{"formula": "Si3CGe2", "sg": "Imm2", "case": "(100) surface, 7.2 Å film", "xc": "DFT-PBEsol", "average nearest-neighbor distance [Å]": 2.028, "slab thickness d between the centres of the outermost atoms [Å]": 6.119, "smallest interatomic separation [Å]": 1.797}
{"formula": "CrMn2O6", "sg": "Cmce, no. 64", "xc": "LDA+U", "highest spin magnetic moment among all atomic sites [Bohr magnetons]": 3.035}
{"formula": "ordered CdSe0.25Te0.75", "sg": "Pm, no. 6", "case": "point defect Ga_Cd (site 2 of 4), 1 out of 16", "xc": "DFT-PBE", "remark": "doubtful", "theoretical maximum bandgap in the neighbourhood of the Fermi energy [eV]": 0.337}
{"formula": "Cd3Zn3S5Se", "sg": "P3m1, no. 156", "case": "point defect Zn_Cd[0] (site 3 of 3), 36-atom supercell", "xc": "DFT-PBE", "theoretical maximum bandgap in the neighbourhood of the Fermi energy [eV]": 0.653, "theoretical HOMO-LUMO energy gap ΔE_HL [eV]": 0.653}
{"formula": "Al3InGa2P3As3", "sg": "Cm", "case": "Si substituting for P (site 1 of 2), 1 in 9", "xc": "DFT-PBE", "theoretical maximum bandgap in the neighbourhood of the Fermi energy [eV]": 1.299, "theoretical HOMO-LUMO energy gap ΔE_HL [eV]": 0.000}
{"formula": "Nb4CN2 (100)", "sg": "I-4m2, no. 119", "case": "t_film = 6.6 Å", "xc": "DFT-PBEsol", "surface energy per unit area [J m-2]": 1.91}
{"formula": "InBP2 (11-20)", "sg": "R3m, no. 160", "case": "t_film = 5.4 Å", "xc": "DFT-PBEsol", "ionisation energy [eV]": 4.29}
{"formula": "MgSnN2 (11-20)", "sg": "P3m1, no. 156", "case": "t_film = 5.1 Å", "xc": "DFT-PBEsol", "electron affinity χ [eV]": 4.85}
{"formula": "Ba4HfTiZr2O12", "sg": "I4/mmm", "xc": "mBJ", "theoretical energy gap [eV]": 3.39}
{"formula": "SnHfGeSiO8", "sg": "P2", "xc": "HSE06@PBE", "theoretical energy gap [eV]": 4.05}
{"formula": "Ni2Cu5", "sg": "C2/m, no. 12", "xc": "DFT (LDA)", "V/N [A^3/atom]": 10.6}
{"formula": "PdNiGe", "sg": "Pmn2_1, no. 31", "xc": "DFT-PBEsol", "heat of formation [eV/atom]": -0.39}